First-principles data

Au (Fm-3m, #225), W solute substituting for Au at the 60° dislocation with Burgers vector 1/2⟨110⟩, Burgers vector b = 1/2⟨110⟩, ξ = ⟨110⟩, glide on (111), linear defect density of 1 per 8.7 Å
functional: DFT-PBEsol
distance of its best site from the core's centre: 5.8 Å

AlSb (F-43m, #216), missing antimony atom in the antimony-terminated core of the 30° Shockley partial, Burgers vector 1/6⟨112⟩, line along ⟨110⟩, glide plane (111), core structure: glide set, with its core atoms paired along the line, one defect per 17.5 Å of line
functional: DFT-r2SCAN
distance of its best site from the core's centre (charge -1): 1.1 Å
excess Voronoi volume of its best site in the clean core (charge -1): 7.6 %

OZn (P6_3mc, #186), vacancy on the Zn sublattice near the core of the pure-screw threading dislocation with b = [0001], [0001] Burgers vector, [0001] line, energetically preferred core among those found, defect–defect distance along the line 10.4 Å
functional: DFT-r2SCAN
distance of its best site from the core's centre (charge 0): 0.7 Å

C (Fd-3m), interstitial C at the perfect 60° dislocation, Burgers vector 1/2⟨110⟩, line along ⟨110⟩, glide plane (111), core structure: glide set, with a 5/7 ring and its core atoms paired along the line, one defect per 10.1 Å of line
functional: DFT-r2SCAN
distance of its best site from the core's centre (charge 0): 0.7 Å
excess Voronoi volume of its best site in the clean core (charge 0): 8.4 %